Calculated properties

Ca3AlN3 (space group P21/c), N on Al's site, in the growth that favours it most by r2SCAN with HSE06 band edges => formation energy at the VBM for charge state +2 1.76 eV, formation energy at the VBM for charge state +1 3.56 eV, formation energy at the VBM for charge state -1 6.38 eV, formation energy at the VBM for charge state -2 8.15 eV, formation energy at the VBM for charge state -3 10.75 eV, formation energy at the VBM for charge state -4 13.54 eV